compound	system	theory	remark	vibrational frequency in the harmonic approximation [cm-1]
α-cristobalite SiO2(101) with 4.9 single silanols per nm²	band of the skeletal bend at C bonded to three C and Ru (mixed with the skeletal bend at Ru bonded to five C and two O; the 4th highest in wavenumber of 4 such; one mode per cell) at the reacting site after the step O-H* + Ru(EtCp)(dmpd) → O-Ru(dmpd)* + EtCpH (dmpd = 2,4-dimethylpentadienyl), 1.6 nm² cell	PBEsol	such values missed their lab check in r2SCAN+rVV10; the product may have lower forms	413